Calculated properties

| crystal | space group | system | functional | remark | result |
|---|---|---|---|---|---|
| amorphous InGaZnO4 generated with a cooling rate of 270 K/ps | - | In atom (neighbours O at 2.04, 2.08, 2.15, 2.19 and 2.28 Å; nearest metal Ga at 2.93 Å; 3.85 Å from the defect) at interstitial H (charge 0; as H on metal; nearest metals Zn at 1.8 Å, Ga at 2.3 Å, Zn at 2.4 Å, Ga at 2.5 Å and Ga at 3.3 Å) | LAK on r2SCAN geometries | a learned potential made the glass; the structure isn't a minimum in HSE06; this form is never the stable one in HSE06 | spin-up minus spin-down s-electron count in the atomic PAW sphere 0.001 electrons; p spin population ρ_p inside the atom's PAW sphere 0.000 electrons; l = 2 spin population in the atom's PAW augmentation sphere 0.001 electrons |
| zinc-blende SiGe | - | substitutional Ni on the Si site, atomically ordered alloy, net magnetization 2 μB/cell (q = 0), 1 μB/cell (q = -1) | DD-r2SCAN | the same atoms are lower as another defect; the spin is unsure | acceptor ionization energy (−1/0) 0.45 eV; (−1/0) level's depth below the conduction band minimum 0.64 eV |
| a-SiO2 slab with 4.1 surface OH per nm² | - | reaction O-H* + Ru(dmpd)2 → O-Ru(dmpd)* + Hdmpd (Ru(dmpd)2 = bis(2,4-dimethylpentadienyl)ruthenium), surface cell area 1.45 nm², p = 10 Pa | transition-state theory on r2SCAN+rVV10 | this method missed its lab check on sticking probabilities; a higher saddle may lie on the way; a lower path may exist; one patch of a glass that a learned potential made; the saddle may be that of another motion; the slab has a lower form | activation energy of the reaction from the adsorbed state, from the local Arrhenius slope at 250 °C 1.37 eV; log10 of the attempt frequency for reaction from the adsorbed state in s⁻¹ at 250 °C 12.5; log10 of the rate constant from the adsorbed state in s⁻¹ at 250 °C -0.7; log10 k_r (reverse reaction, k_r in s⁻¹) at 250 °C 4.5; log10 of the reactive sticking coefficient at 250 °C -7.8 |
| layered hexagonal (held flat) GaN with Lu on 8.33% of the cation sites | - | stress-free, one quasi-random Ga44Lu4N48 cell | r2SCAN+rVV10 | - | effective coordination of Ga atoms 3.6; mean bond length around Ga 1.953 Å; effective coordination of Lu atoms 4.6; mean bond length around Lu 2.182 Å; effective coordination of N atoms 3.6; mean bond length around N 1.964 Å |
| amorphous oxide with a metal composition of In:Ga:Zn = 10:1:1 | - | O atom (bonded to 3 In at 2.04 to 2.15 Å), defect-free, melt-quenched sample 2 | r2SCAN with semicore states | such values missed their lab check; a learned potential made the glass | ¹⁷O C_Q 3.70 MHz |
| Ta2C | P-3m1 | Si solute, rich limits from the elemental reference phases or the onset of spontaneous vacancy formation, neglecting secondary compound phases | optB86b-vdW on r2SCAN geometries | not checked against measurements | equilibrium activation energy for diffusion by the interstitial mechanism, relative to its most stable site (Ta-rich limit) 5.06 eV; equilibrium activation energy for diffusion by the interstitial mechanism, relative to its most stable site (C-rich limit) 5.21 eV |
| CCHCCHCO adsorbed on the Ni(111) surface | - | - | optB88-vdW//rev-vdW-DF2 | the same calculation in rev-vdW-DF2 missed its lab check | ΔE_f (vs. CH4(g), H2O(g), H2(g)) 6.39 eV |
| I in place of one Si atom 3.8 Å below the Co/Si-terminated CoSi2(110) surface | - | - | RPBE on rescaled rev-vdW-DF2 geometries | the same calculation in rev-vdW-DF2 missed its lab check on pure metals | substitutional formation energy E_f (μ_I from gaseous HI minus 1/2 H2, μ_Si from bulk solid Si) 4.02 eV |
| pristine (0001) facet of α-phase Al2O3 | - | surface Al atom (bonded to 5 O; 1.6 Å below the adsorbate-free surface's top heavy atom) beside reacted NbCl5 (split into Cl4Nb (on Al and O) and Cl (on Al)), at a coverage of 0.73/nm² | PBEsol ΔSCF on r2SCAN+rVV10 geometries | its lab check passed, but had no case like this; other products may be lower | E_B(Al 2p3/2) − E_B(substrate Al 2p3/2) 0.62 eV |
| tantalum-doped In2O3 (Ia-3) with [Ta_In] = 1.9×10²¹ cm⁻³ (6.25% of that sublattice) | - | uncharged dopants in a regular array, each next to 6 oxygen atoms, r2SCAN lattice as before doping, point symmetry 2 at the dopant, SOC ignored | HSE06 on r2SCAN geometries | this method missed its lab check; another form is close in energy, and other methods may prefer it; the band is ill-defined at some k-points; the mass is rough, as the band is strongly mixed | m*_e,opt 0.847 mₑ; intraband plasma frequency 2.49 eV |
| chlorine-passivated germanium (001) surface with 2×1 periodicity | - | reaction H2(g) + Cl* → H* + HCl(g) (exchange with a surface group; the two bonds swap partners) at a surface Ge atom, cell cross-section 2.56 nm² parallel to the surface | ωB97M-V//r2SCAN+rVV10 | not checked against measurements | activation barrier relative to the adsorbed state 1.77 eV; transition state energy with respect to the isolated reactants 1.73 eV; E_b,rev referenced to the adsorbed products 1.42 eV |
| β-Si3N4(0001) with 6.0 Si-H and 6.0 NH per nm² | - | (dimethylamino)trimethylsilane adsorbed, 1.50 nm² cell | rev-vdW-DF2//r2SCAN+rVV10 | not checked against measurements | adsorption energy of the intact molecule, negative when bound -0.53 eV |
| formation of [Cu(C4H4NO2)(H2O)] and 3 H2O from [Cu(H2O)4]⁺ and C4H4NO2⁻ in aqueous solution | - | ligand, in any protonation state: succinimidate | ωB97M-V/SMD//B3LYP-D4 with no outer waters | this method missed its lab check; the method's mean absolute error on like measurements is 8.1 log units | log₁₀ K_bind (25 °C) 12.1; standard-state reaction Gibbs free energy (25 °C) -69.0 kJ mol⁻¹ |
| SiH3SiHSiH3 adsorbed on Si-terminated MnP-type RhSi(011) (axes b < a < c) | - | - | r2SCAN+rVV10//rev-vdW-DF2 | the same calculation in rev-vdW-DF2 missed its lab check; an adsorbate has partly split | formation energy referenced to gas-phase SiH4 and H2 -2.05 eV |
| aqueous cleavage of the Si-O bond of Si(OH)2-O in the ring Si(OH)2O(Si(OH)2O)2 (a cluster model of strained SiO2) by OH⁻ | - | associative pathway, 3 additional explicit waters, etchant concentration 1 mol/L | ωB97M-V/SMD//B3LYP-D4 | this method missed its lab check | Gibbs free energy of activation ΔG‡ at 25 °C for the greatest climb from the reactants or any previously reached minimum 57.2 kJ mol⁻¹; common logarithm of the transition-state theory (TST) rate per bond per second in 1 molar etchant at 25 °C 2.8; log_10 of the second-order transition-state theory rate constant per bond in M⁻¹ s⁻¹ (25 °C, dilute limit) 9.1 |
| dissociation of adsorbed CH3NC(CH2)N into adsorbed CH2CN and CH3N on the Al-terminated RuAl(100) surface | - | - | harmonic transition-state theory on rev-vdW-DF2 | this method missed its lab check on barriers | log10(k_1/s⁻¹), forward step, T = 200 °C -0.1; log10(k_1/s⁻¹), forward step, T = 300 °C 2.3; log10(k_1/s⁻¹), forward step, T = 400 °C 4.1; log10 of the reverse rate constant in s⁻¹ at 300 °C, per site at unit coverages 8.8 |